Computed values

## As substituting for Ge in the film of an amorphous Ti0.50(Si,Ge)0.50 contact on Si0.5Ge0.5 (site 3, 5 Ti and 2 Ge neighbors, sample 3)
HSE06 with spin–orbit coupling results
segregation energy from the bulk: -1.61 eV
shift of the electron barrier: 0.148 eV

## C_Si in the film at the a-Ti0.62Si0.38/Si interface (sample 1, site 7, neighbors: 7 Ti, 2 Si)
HSE06 with spin–orbit coupling results
segregation energy from the bulk: 0.17 eV
shift of the electron barrier: -0.125 eV

## Sb for Si in plane 3 (site 4, with 4 Si as neighbours) at a contact of amorphous Ti0.50Si0.50 on Si, sample 15
HSE06 with spin–orbit coupling results
segregation energy from the bulk: -0.79 eV
shift of the electron barrier: -0.521 eV

## Sn substituting for Ge in plane 3 of the Si0.5Ge0.5/amorphous Ni0.50(Si,Ge)0.50 interface (site 4, coordinated by 4 Si, sample 2)
r2SCAN (VASP, unrelaxed, spin orbit: False) results
segregation energy from the bulk: -0.17 eV
shift of the electron barrier: 0.001 eV

## P for Si in plane 1 (site 1, with 1 Ti, 1 Ge and 2 Si as neighbours) at a contact of amorphous Ti0.50(Si,Ge)0.50 on Si0.5Ge0.5, sample 3
HSE06 with spin–orbit coupling results
segregation energy from the bulk: -1.47 eV
shift of the electron barrier: -0.075 eV

## a-Ti0.50Si0.50/Si (wide contact sample 6, dopant: B_Si, plane 2, site 5, NN: 4 Si)
r2SCAN (VASP, unrelaxed) results
segregation energy from the bulk: -0.63 eV
shift of the electron barrier: 0.153 eV

## Se for Si in the film (site 1, with 3 Ge and 1 Si as neighbours) at a contact of amorphous Ti0.50(Si,Ge)0.50 on Si0.5Ge0.5, wide sample 6
HSE06 with spin–orbit coupling results
segregation energy from the bulk: -1.99 eV
shift of the electron barrier: -0.191 eV

## a-Ti0.50Si0.50/Si (wide contact sample 5, dopant: P_Si, plane 4, site 7, NN: 4 Si)
r2SCAN (VASP, unrelaxed) results
segregation energy from the bulk: -0.38 eV
shift of the electron barrier: -0.498 eV

## arsenic incorporated in the film on the Si site surrounded by 4 Ti and 3 Si atoms (site 11) in wide sample 5 of silicon contacted with amorphous Ti0.50Si0.50
r2SCAN (our DFT code, on VASP's structure) results
segregation energy from the bulk: -0.4 eV
shift of the electron barrier: 0.012 eV

## Sn for Si in plane 1 (site 2, with 2 Ti and 2 Si as neighbours) at a contact of amorphous Ti0.50Si0.50 on Si, sample 10
r2SCAN (VASP, unrelaxed, k points: 2, spin orbit: False) results
segregation energy from the bulk: -0.99 eV
shift of the electron barrier: -0.009 eV

## tin impurity occupying silicon site 1 in plane 5, surrounded by 4 Si, at an amorphous Mo0.33Si0.67 contact on silicon (sample 3)
HSE06 with spin–orbit coupling results
segregation energy from the bulk: 0.12 eV
shift of the electron barrier: -0.051 eV

## In-doped a-Ti0.50(Si,Ge)0.50/Si0.5Ge0.5 contact stack (wide sample 4, dopant occupying Ge site 15 in the film, next to 5 Ti, 2 Ge and 2 Si)
HSE06 (VASP, unrelaxed, spin orbit: False) results
segregation energy from the bulk: -0.47 eV
shift of the electron barrier: 0.01 eV

## selenium incorporated in the film on the Si site surrounded by 2 Ti and 4 Si atoms (site 1) in wide sample 4 of silicon contacted with amorphous Ti0.50Si0.50
r2SCAN (our DFT code, on VASP's structure) results
segregation energy from the bulk: -2.67 eV
shift of the electron barrier: 0.118 eV

## substitutional Ga on Si site 2 (2 Ge and 2 Si neighbors) in layer 2 of the a-Ti0.50(Si,Ge)0.50/Si0.5Ge0.5 interface (sample 3)
r2SCAN (VASP, unrelaxed, k points: 2) results
segregation energy from the bulk: -0.33 eV
shift of the electron barrier: 0.320 eV

## substitutional B on Si site 2 (2 Ge and 2 Si neighbors) in layer 4 of the a-Ti0.62(Si,Ge)0.38/Si0.5Ge0.5 interface (sample 1)
HSE06 with spin–orbit coupling results
segregation energy from the bulk: -0.35 eV
shift of the electron barrier: 0.747 eV

## Sb for Si in plane 3 (site 1, with 3 Ge and 1 Si as neighbours) at a contact of amorphous Ti0.50(Si,Ge)0.50 on Si0.5Ge0.5, sample 7
r2SCAN (VASP, relaxed) results
segregation energy from the bulk: -0.52 eV
shift of the electron barrier: -0.862 eV
volume added by the dopant: 8.99 Å³

## boron impurity occupying silicon site 2 in plane 2, surrounded by 4 Si, at an amorphous Ni0.50Si0.50 contact on silicon (sample 3)
r2SCAN (VASP, relaxed, k points: 4) results
segregation energy from the bulk: -0.16 eV
shift of the electron barrier: 0.258 eV
volume added by the dopant: -13.6 Å³

## a-Ti0.50(Si,Ge)0.50/Si0.5Ge0.5 contact sample no. 3 with Al_Ge at film site no. 13 (8 Ti + 1 Si coordination)
HSE06 (VASP, unrelaxed, k points: 2) results
segregation energy from the bulk: -0.12 eV
shift of the electron barrier: 0.003 eV

## Si-site Sb at the junction of amorphous Co0.50Si0.50 with Si (sample no. 2, layer 2, site no. 4, local environment: 1 Co, 4 Si)
HSE06 with spin–orbit coupling results
segregation energy from the bulk: -0.97 eV
shift of the electron barrier: -0.440 eV

## gallium impurity occupying silicon site 2 in plane 3, surrounded by 4 Si, at an amorphous Ti0.50Si0.50 contact on silicon (sample 1)
HSE06 with spin–orbit coupling results
segregation energy from the bulk: -0.74 eV
shift of the electron barrier: 0.379 eV

## Se for Ge in the film (site 2, with 2 Ni and 3 Ge as neighbours) at a contact of amorphous Ni0.50Ge0.50 on Ge, sample 3
r2SCAN (our DFT code, on VASP's structure, cutoff ev: 520) results
segregation energy from the bulk: -1.59 eV
shift of the electron barrier: -0.131 eV

## P for Si in plane 1 (site 3, with 4 Co and 2 Si as neighbours) at a contact of amorphous Co0.50Si0.50 on Si, sample 1
HSE06 with spin–orbit coupling results
segregation energy from the bulk: -0.9 eV
shift of the electron barrier: -0.08 eV

## Si-site In at the junction of amorphous Ti0.50Si0.50 with Si (wide sample no. 4, plane 1, site no. 5, local environment: 3 Ti, 2 Si)
HSE06 with spin–orbit coupling results
segregation energy from the bulk: -2.74 eV
shift of the electron barrier: 0.065 eV

## Sb substituting for Ge in plane 3 of the Si0.5Ge0.5/amorphous Ni0.50(Si,Ge)0.50 interface (site 4, coordinated by 4 Si, sample 2)
r2SCAN (VASP, unrelaxed, k points: 4, spin orbit: False) results
segregation energy from the bulk: -0.71 eV
shift of the electron barrier: -0.605 eV